Computed values

Formula; Symmetry; Case; Method; γ_surf [J/m²]
CePtSi2; Cmcm, no. 63; (001)-oriented surface, 8.5 Å thick film; GGA-PBE; 1.21
ZrGe2; Cmcm, no. 63; (001)-oriented surface, 5.7 Å thick film; PET-MAD-S 1.6 (machine-learned potential); 1.43
CoPdSi2; P2_1, no. 4; (001)-oriented surface, 9.3 Å thick film; GGA-PBE; 1.17
B2 AgSc; Pm-3m, no. 221; (110)-oriented surface, 9.6 Å thick film; PET-MAD-S 1.6 (machine-learned potential); 1.29